Calculated properties

Sr3AsP in Pmmn
functional: DFT (LDA)
energy of formation: -1.10 eV per atom

MgHgTe2 in P3m1
functional: PET-MAD-S 1.6 (machine-learned potential)
energy of formation: -0.64 eV per atom

Ti2MoPd3Ge3 in Amm2
functional: hybrid DFT (HSE06)
energy of formation: -0.59 eV per atom

alpha-Ti3C2Si
functional: DFT-PBEsol
energy of formation: -0.93 eV per atom